Simulation summary

bond-breaking step CH3C(CH2)CH2* → CH2CCH2* + CH3* on η2-CuAl(001) (b < c < a) terminated in Al/Cu by r²SCAN+rVV10//rev-vdW-DF2 (remark: the same calculation in rev-vdW-DF2 missed its lab check) => forward barrier E_a,fwd, referenced to the adsorbed reactant 2.01 eV
Mo(C6H6)(CO)3* → Mo(C6H6)(CO)2* + CO* on Mo(110) with 9.1 CO/nm² preadsorbed, supercell area of 1.75 nm² by rev-vdW-DF2 (remark: this method missed its lab check on clean surfaces' barriers; the barrier may be too high, as the path starts above the reactants' lowest state) => forward barrier E_a,fwd, referenced to the adsorbed reactant 1.77 eV, ΔE_TS relative to the clean surface (gas-phase reference for both) 1.83 eV
decomposition of SiH3Cl* to SiH3* + Cl* over silicon-terminated Mo3Si(110) with preadsorbed iodine (5.9 atoms/nm²), supercell area of 1.35 nm² by r²SCAN+rVV10//rev-vdW-DF2 (remark: the same calculation in rev-vdW-DF2 missed its lab check on clean surfaces' barriers) => forward barrier E_a,fwd, referenced to the adsorbed reactant 1.45 eV, E_a,app (from the gas-phase reactant) 1.21 eV
surface reaction CH3CH(CH3)OH* → CH3CH(CH3)O* + H* over Ru(0001) in the presence of 2.5 adsorbed acac groups per nm², 1.59 nm² cell, acac: acetylacetonate by r²SCAN+rVV10//rev-vdW-DF2 (remark: the same calculation in rev-vdW-DF2 missed its lab check on clean surfaces' barriers; the barrier may be too high, as the path starts above the reactants' lowest state) => forward barrier E_a,fwd, referenced to the adsorbed reactant 0.80 eV
the reaction CH3NH* → CH3N* + H* on Al-terminated D023-ZrAl3(110) by rev-vdW-DF2 (remark: this method missed its lab check) => forward barrier E_a,fwd, referenced to the adsorbed reactant 1.34 eV
loss of one H atom from adsorbed Rh(CH2CHCH2)(CO)2 to the Rh(211) surface, leaving Rh(CH2CHCH)(CO)2* and H*, at a hydrogen precoverage of 11.2 atoms per nm², supercell area of 1.07 nm² by rev-vdW-DF2 (remark: this method missed its lab check on clean surfaces' barriers; the layer rearranges into a higher form than its reference, and a lower one may exist) => forward barrier E_a,fwd, referenced to the adsorbed reactant 0.58 eV, E_a,app (from the gas-phase reactant) -2.76 eV
dissociation of adsorbed SiHCl3 into SiHCl2* and Cl* on Si-terminated CoSi2(111) bearing 3.4 acetylacetonate per nm², 1.49 nm² cell, acac: acetylacetonate by rev-vdW-DF2 (remark: this method missed its lab check on clean surfaces' barriers; the layer rearranges into a lower form than its reference; the layer has a lower arrangement that the search missed; the barrier may be too high, as the path starts above the reactants' lowest state; counts from the reactant's rearranged layer; the top may be too high, as its layer is in a higher form than the reactant's; the barrier may be too low, as DFT didn't follow the whole path) => forward barrier E_a,fwd, referenced to the adsorbed reactant 1.89 eV
reaction CuCl* → Cu* + Cl* on Al/Cu-terminated θ-CuAl2(101) by r²SCAN+rVV10//rev-vdW-DF2 (remark: the same calculation in rev-vdW-DF2 missed its lab check; it probably has a faster way to split) => forward barrier E_a,fwd, referenced to the adsorbed reactant 0.06 eV, E_a,app (from the gas-phase reactant) -3.95 eV
reaction Ru(C6H6)(chd)* → Ru(cyclo[CCHCHCHCHCH])(chd)* + H* on Al-terminated RuAl(100) precovered with 4.3 C2H5 per nm², 1.61 nm² cell, chd: 1,3-cyclohexadiene by rev-vdW-DF2 (remark: this method missed its lab check on clean surfaces' barriers; the barrier may be too high, as the path starts above the reactants' lowest state; the barrier may be too low, as DFT didn't follow the whole path) => forward barrier E_a,fwd, referenced to the adsorbed reactant 1.58 eV, E_a,app (from the gas-phase reactant) 1.06 eV, ΔE_TS relative to the clean surface (gas-phase reference for both) 1.03 eV
the reaction Ir(CH2CHCH2)(CO)3* → Ir(CH2CCH2)(CO)3* + H* on Ir(111) precovered with 5.6 NH per nm², 1.61 nm² cell by rev-vdW-DF2 (remark: this method missed its lab check on clean surfaces' barriers; a bond is so stretched that an adsorbate may be little more than its pieces; a ligand is bound by another atom than usual; the layer rearranges into a higher form than its reference, and a lower one may exist; an adsorbed state may be short-lived; the layer has a lower arrangement that the search missed; the search may have missed a lower arrangement of the layer) => forward barrier E_a,fwd, referenced to the adsorbed reactant 0.31 eV
MoO(OH)Br2* → MoOBr2* + OH* on Si-terminated Mo5Si3(110) by optB88-vdW//rev-vdW-DF2 (remark: the same calculation in rev-vdW-DF2 missed its lab check) => forward barrier E_a,fwd, referenced to the adsorbed reactant 0.32 eV
the reaction AlI3* → AlI2* + I* on Al/Ni-terminated NiAl(110) precovered with 3.2 CH2CHCH2 per nm², 0.94 nm² cell by RPBE//rev-vdW-DF2 (remark: the layer rearranges into a higher form than its reference, and a lower one may exist; the surface itself rearranges; the reactant is unbound in this method, so this means little) => forward barrier E_a,fwd, referenced to the adsorbed reactant 0.44 eV
MoSi2(110) surface step MoOI3(a) → MoOI2(a) + I(a) (tetragonal phase, Mo/Si-terminated) by RPBE//rev-vdW-DF2 => forward barrier E_a,fwd, referenced to the adsorbed reactant 0.21 eV